Formula  Space group  Case  Functional  Remark  Result
4H-silicon carbide  -  P–Be defect pair (PSi–BeSi), 4H polytype, charge 0, spin 1/2, on the hexagonal site of Si and the quasi-cubic site of Si, about C1 symmetry, nucleus: Si with 4 C at 1.86 to 1.90 Å, 1.86 Å from the atom with the most spin, the 2nd highest in isotropic coupling's size of 3 such  r2SCAN on HSE06 geometries  -  net spin on the atom (in its Voronoi cell) 0.004 electrons
hexagonal La2O3  P-3m1  F on O's site next to Si on La's site, charge +1, spin 1/2, on the O site with 6 La at a mean 2.73 Å, about C1 symmetry, nucleus: F with 5 La at 2.55 to 2.89 Å, part of the defect, 2.73 Å from the atom with the most spin  PBEsol on HSE06 geometries  this charge is never the stable one; the cell is far too small for this state  net spin on the atom (in its Voronoi cell) 0.002 electrons
polar orthorhombic hafnium oxide  Pca21  Mg–La defect pair (MgHf–LaHf), charge 0, spin 1/2, about C1 symmetry, nucleus: Hf with 7 O at 2.03 to 2.26 Å, 2.11 Å from the atom with the most spin  DD-PBE0 on HSE06 geometries  the electron may be partly the host's own  net spin on the atom (in its Voronoi cell) -0.015 electrons
monoclinic zirconia  P21/c  La–La defect pair (LaZr–LaZr), charge -1, spin 1/2, about C1 symmetry, nucleus: La with 7 O at 2.21 to 2.54 Å, part of the defect, 2.54 Å from the atom with the most spin  PBEsol on HSE06 geometries  this charge is never the stable one  net spin on the atom (in its Voronoi cell) 0.005 electrons
zinc-blende gallium phosphide  F-43m  Ge substituting for P (GeP), charge 0, spin 1/2, about C1 symmetry, nucleus: Ge with 4 Ga at 2.38 to 2.52 Å, part of the defect and with the most spin  HSE  sensitive to the k-mesh  net spin on the atom (in its Voronoi cell) 0.263 electrons; net s spin on the atom (in its PAW sphere) 0.002 electrons; net p spin on the atom (in its PAW sphere) 0.154 electrons; net d spin on the atom (in its PAW sphere) 0.004 electrons
diamond cubic silicon  Fd-3m  S–Au defect pair (SSi–AuSi), charge +1, spin 1, about C3v symmetry, nucleus: Au with 3 Si at 2.40 Å and 1 S at 2.71 Å, part of the defect and with the most spin  DD-PBE0 on HSE06 geometries  the ground state is unsure  net spin on the atom (in its Voronoi cell) 0.359 electrons
hafnium silicate  I41/amd  P–F defect pair (PSi–FO), charge +1, spin 1/2, about Cs symmetry, nucleus: Si with 4 O at 1.62 to 1.65 Å, 2.71 Å from the atom with the most spin  r2SCAN on HSE06 geometries  this charge is never the stable one  net spin on the atom (in its Voronoi cell) 0.020 electrons
tetragonal strontium titanate  I4/mcm  Mo substituting for Ti (MoTi), charge +1, spin 1/2, about C1 symmetry, nucleus: Ti with 6 O at 1.89 to 2.02 Å, 3.92 Å from the atom with the most spin  PBEsol on HSE06 geometries  some of the distortion may be the host's own  net spin on the atom (in its Voronoi cell) 0.058 electrons
α-gallium nitride  -  interstitial W atom (W_i), charge +2, spin 1, about Cs symmetry, nucleus: Ga with 4 N at 1.91 to 2.00 Å, 2.86 Å from the atom with the most spin  HSE  -  net spin on the atom (in its Voronoi cell) 0.016 electrons; net s spin on the atom (in its PAW sphere) 0.005 electrons; net p spin on the atom (in its PAW sphere) 0.003 electrons; net d spin on the atom (in its PAW sphere) 0.006 electrons
zinc-blende SiGe  -  Ag substituting for Si (AgSi), an ordered alloy, charge 0, spin 1/2, about Cs symmetry, nucleus: Si with 4 Ge at 2.36 to 2.40 Å, 4.78 Å from the atom with the most spin  HSE  not the lowest state that a search found; not HSE06's ground state; may be spin-contaminated; sensitive to the k-mesh  net spin on the atom (in its Voronoi cell) -0.016 electrons; net s spin on the atom (in its PAW sphere) -0.002 electrons; net p spin on the atom (in its PAW sphere) -0.009 electrons; net d spin on the atom (in its PAW sphere) 0.001 electrons
C  Fd-3m  Hf on C's site, charge +1, spin 1/2, about Cs symmetry, nucleus: C with 4 C at 1.51 to 1.55 Å, 2.22 Å from the atom with the most spin, mean of 2 alike  r2SCAN on HSE06 geometries  -  net spin on the atom (in its Voronoi cell) 0.034 electrons
monoclinic gallium oxide  -  Ti substituting for Ga (TiGa), charge 0, spin 1/2, on the Ga site with 6 O at a mean 2.00 Å, about Cs symmetry, nucleus: Ga with 6 O at 1.93 to 2.07 Å, 3.07 Å from the atom with the most spin, mean of 2 alike  r2SCAN on HSE06 geometries  -  net spin on the atom (in its Voronoi cell) 0.011 electrons